First-principles data

compound  system  theory  remark  result
distorted cubic TaN(100) without adsorbates  surface Ta atom (bonded to H and 5 N; 0.6 Å below the adsorbate-free surface's top heavy atom; one of 3 alike) beside reacted SiH3Cl (split into SiH2 (on N and Ta), H (on Ta) and Cl (on Ta)), surface concentration Γ = 0.65 nm⁻²  PBEsol ΔSCF on r²SCAN+rVV10 geometries  its lab check passed, but had no case like this; the thin slab distorts; the surface is metastable, as it has a lower form; the slab is probably too thin, so it may be 0.4 eV off; its calibration, in a metal, may not carry over; other products may be lower  core-level Ta 4f7/2 binding energy (from the Fermi level, calibrated to one measured line) 23.55 eV
adsorbate-free Ta (110) facet  surface Ta atom (bonded to H and 10 Ta, and to 2 Si of the adsorbate; 0.1 Å above the adsorbate-free surface's top heavy atom) beside reacted trisilylamine (split into H3NSi3 (on Ta) and 6 × H (on Ta)), surface concentration Γ = 0.81 nm⁻²  PBEsol ΔSCF on r²SCAN+rVV10 geometries  its lab check passed, but had no case like this; other products may be lower  core-level Ta 4f7/2 binding energy (from the Fermi level, calibrated to one measured line) 21.94 eV; core-level Ta 4f7/2 binding-energy shift (relative to the substrate's own line) 0.37 eV